compound & system & method & remark & result \\
\hline
the gas-phase reaction Hf(N(CH3)2)3Cp + cyclo[NHSiH2NHSiH2] → Hf(cyclo[NSiH2NHSiH2])(N(CH3)2)2Cp + HN(CH3)2 & second reactant: a molecular model of a silazane ring of two Si; surface modeled: silicon nitride & ωB97X-D3(BJ) & a structure keeps a stray imaginary mode & activation entropy at 298 K and 1 bar relative to the separated reactants on the singlet surface -209.4 J/(mol K); zero-point energy of the singlet transition state relative to the separated reactants -0.9 kJ/mol \\
gaseous Sn(SH)3 & name: tris(sulfanyl)tin & ωB97M-V//ωB97X-D3(BJ) & - & weight of S-centered 3p orbitals in the relaxed anion's excess-electron orbital 42 %; weight of Sn-centered 5p orbitals in the relaxed anion's excess-electron orbital 30 %; weight of Sn-centered 5s orbitals in the relaxed anion's excess-electron orbital 23 %; RMS orbital radius of the additional electron in the relaxed negative ion 2.3 angstrom \\